Calculated properties

TiCrB3 (Cmcm), on the lattice of TiMoB3 by WC -> total magnetic moment per atom 0.23 μB per atom